DFT results

| Formula | Case | Functional | Remark | Result |
|---|---|---|---|---|
| AlMe2Cl adsorbed on θ-TaN(0001), with a full layer of NH in the places of the next N | molecularly adsorbed at 1.12 per nm² | rev-vdW-DF2 | an idealized termination | shortest Al-N bond length between adsorbate and surface 2.01 Å |
| AlCl₃ on NH-terminated TiN(111), with 1 ML NH in the next-layer N sites | molecularly adsorbed at 1.08 per nm² | vdW-DF2 | an idealized termination; a bond of the surface opens | shortest Al-N bond length between adsorbate and surface 1.90 Å |
| AlCl₃/β-Si₃N₄(0001) with 6.0 NH₂ and 6.0 NH per nm² | molecularly adsorbed at 0.67 per nm² | r²SCAN+rVV10 | - | shortest Al-N bond length between adsorbate and surface 1.92 Å; largest adsorption-induced change in Al-Cl bond length 0.070 Å |
| AlCl₃ on the GaN(0001) surface with 3/4 ML NH₂ and 1/4 ML NH₃ on the top Ga atoms | molecularly adsorbed at 0.95 per nm² | r²SCAN+rVV10 | the slab has an unscreened polarization field | shortest Al-N bond length between adsorbate and surface 1.96 Å; shortest N-H···Cl hydrogen bond length, from surface H to acceptor Cl 2.43 Å; largest adsorption-induced change in Al-Cl bond length 0.079 Å |